Calculated properties

Calculations on a chemisorbed O atom on cyclopentadienyl-modified Ir(111) (1.9 ligands/nm²) (slab area 1.61 × 10⁻¹⁴ cm² per cell) with RPBE//rev-vdW-DF2 (remark: the same calculation in rev-vdW-DF2 missed its lab check on clean surfaces; the layer has a lower arrangement that the search missed) yield a formation energy relative to H2O(g) and H2(g) of 0.93 eV.
With rev-vdW-DF2, we obtain for CH3O on O-precovered Mo(110) (10.7 O/nm²) (slab area 1.12 × 10⁻¹⁴ cm² per cell) (remark: this method missed its lab check on clean surfaces; the layer rearranges into a lower form than its reference; the layer has a lower arrangement that the search missed) a formation energy referenced to gas-phase CH4, H2O and H2 of -0.67 eV and a ΔΔE_ads vs. clean surface (positive = weaker binding) of -0.13 eV.
Calculations on Ni(CO)2 adsorbed on Al-terminated NiAl(100) with rev-vdW-DF2 (remark: this method missed its lab check) yield a formation energy relative to Ni(s), CH4(g), H2O(g) and H2(g) of 1.68 eV.
With rev-vdW-DF2, we obtain for CHCC adsorbed on Al/Ru-terminated RuAl(110) (remark: this method missed its lab check) a formation energy relative to CH4(g) and H2(g) of 3.95 eV.
With rev-vdW-DF2, we obtain for adsorbed HCOO on the rhodium (211) surface already bearing 1.7 methylcyclopentadienyl groups per square nanometer (slab area 1.78 × 10⁻¹⁴ cm² per cell) (remark: this method missed its lab check on clean surfaces; the layer has a lower arrangement that the search missed) a formation energy referenced to gas-phase H2O, CH4 and H2 of 0.57 eV.
Calculations on Ru(dmpd) adsorbed on Ru(10-15) precovered with 13.3 O per nm² (1.35 nm² cell, dmpd: 2,4-dimethylpentadienyl) with RPBE//rev-vdW-DF2 (remark: the same calculation in rev-vdW-DF2 missed its lab check on clean surfaces; the search may have missed a lower arrangement of the layer) yield an E_f [reference phases: Ru(s), CH4(g), H2(g)] of 8.10 eV.
With rev-vdW-DF2, we obtain for atomic H on the (100) facet of CoSi with mixed Co/Si termination in the presence of 1.9 Cp ligands per square nanometre (slab area 1.56 × 10⁻¹⁴ cm² per cell) (remark: this method missed its lab check on clean surfaces) a ΔE_f (vs. H2(g)) of -0.25 eV.
Calculations on Si-terminated PtSi(011) (axes b < a < c) with 7.6 Pt per nm² preadsorbed plus adsorbed atomic H (slab area 1.58 × 10⁻¹⁴ cm² per cell) with optB88-vdW//rev-vdW-DF2 (remark: the same calculation in rev-vdW-DF2 missed its lab check on clean surfaces; the surface itself rearranges; the layer rearranges into a lower form than its reference) yield a ΔE_f (vs. H2(g)) of -0.56 eV and a ΔΔE_ads vs. clean surface (positive = weaker binding) of 0.08 eV.
With r2SCAN, we obtain for an O vacancy near the interface of Al2O3 on Al0.25Ga0.75N(0001) (0.8 Å into the amorphous Al2O3 from interface 1, the Ga face, (0001), of Al0.25Ga0.75N against Al2O3, at a site bonded to 2 Al + 1 Ga, Fermi level at the VBM of Al0.25Ga0.75N, against O2 molecules) (remark: one site in one model; not checked against measurements) a defect formation energy E_f for q = +1 of 3.92 eV and a defect formation energy E_f for q = 0 of 5.44 eV.
Calculations on oxygen vacancy near the a-La2O3/a-HfO2 interface (5.7 Å into a-La2O3 from interface 1, 4 La neighbors (E_F = E_VBM of a-La2O3, μ set by O2 molecules)) with HSE06 (remark: one site in one model; not converged with the cell's size; not checked against measurements) yield a defect formation energy E_f for q = -1 of 10.33 eV.
Calculations on interstitial H near the interface of GeO2 on Ge(001) (0.1 Å into the Ge from interface 2, bonded to 1 O at charge +1, bonded to 1 O at charge -1, Fermi level at the VBM of Ge, against H2 molecules) with r2SCAN (remark: one site in one model; the H stays a proton, with its electrons on the stack's own atoms; not checked against measurements) yield a defect formation energy E_f for q = 0 of 0.82 eV and a defect formation energy E_f for q = -1 of 0.78 eV.
With r2SCAN, we obtain for Ga on As's site near the interface of Al2O3 on As-terminated GaAs(001) (9.4 Å into the GaAs from interface 2, the lower As-terminated (001) face of GaAs against Al2O3, at a site bonded to 4 Ga, Fermi level at the VBM of GaAs, against α-Ga and grey As) (remark: one site in one model; not converged with the cell's size; not checked against measurements) a defect formation energy E_f for q = +1 of 2.52 eV, a defect formation energy E_f for q = 0 of 2.34 eV and a defect formation energy E_f for q = -1 of 2.51 eV.
With r2SCAN+rVV10//rev-vdW-DF2, we obtain for SiH2CH3 on CH3-precovered (4.8 nm⁻²) Si-terminated tetragonal WSi2(112) (slab area 1.24 × 10⁻¹⁴ cm² per cell) (remark: the same calculation in rev-vdW-DF2 missed its lab check on clean surfaces; the surface itself rearranges) a formation energy referenced to gas-phase CH4, SiH4 and H2 of 0.01 eV.
Calculations on an O vacancy near the interface of SiO2 deposited on the polar faces of Al0.25Ga0.75N (4.4 Å into the amorphous SiO2 from interface 1, the metal face, (0001), of Al0.25Ga0.75N against SiO2, at a site bonded to 2 Si, Fermi level at the VBM of Al0.25Ga0.75N, against O2 molecules) with HISS (remark: one site in one model; not checked against measurements) yield a defect formation energy E_f for q = 0 of 5.71 eV.
With HISS, we obtain for interstitial H near the interface of Al2O3 on Ge(001) (0.2 Å into the Ge from interface 1, the upper (001) face of Ge against Al2O3, bonded to 1 O at charge +1, bonded to 1 Ge at charge -1, Fermi level at the VBM of Ge, against H2 molecules) (remark: one site in one model; not converged with the cell's size; not checked against measurements) a defect formation energy E_f for q = 0 of 0.51 eV.
With optB88-vdW//rev-vdW-DF2, we obtain for HfNF2 on Hf/N-terminated HfN(100) (remark: the same calculation in rev-vdW-DF2 missed its lab check) a formation energy relative to Hf(s), HF(g), NH3(g) and H2(g) of -5.70 eV.